* the reaction CHCC(O)CHCHCC* → CHCCCHCHCC* + O* on Rh(100): r2SCAN+rVV10//rev-vdW-DF2 (remark: not checked against measurements) reaction energy (each species adsorbed separately) -0.38 eV
* ZrO2(-111) (monoclinic), fluorinated, 18.0 F per nm², etch step *ZrF4 + HCl(g) → *ZrF4-Cl + H (on 1 O), where Cl is shared with Zr (HCl splitting its H-Cl bond), at a site with one Zr that starts bonded to O at 1.97, O at 1.99, O at 2.24, F at 2.02, F at 2.07, F at 2.16 and F at 2.36 Å, 1.33 nm² cell: rev-vdW-DF2//r2SCAN+rVV10 (remark: not checked against measurements; the product is barely a minimum; the surface is metastable, as it has a lower form) reaction energy (from the separated reactants to the product) 1.21 eV
* the reaction SiCl4* → SiCl3* + Cl* on Ni-terminated δ-Ni2Si(100) (axes b < a < c) precovered with 3.8 SiCl per nm², 1.05 nm² cell: rev-vdW-DF2 (remark: not checked against measurements) reaction energy (each species adsorbed separately) -1.01 eV
* the reaction Al(Me-amd)(CH3)2* → Al(Me-amd)(CH3)* + CH3* on Al-terminated Ni2Al3(10-11), Me-amd: N,N'-dimethylacetamidinate: r2SCAN+rVV10//rev-vdW-DF2 (remark: this method puts whole depositions too far uphill) reaction energy (each species adsorbed separately) -0.71 eV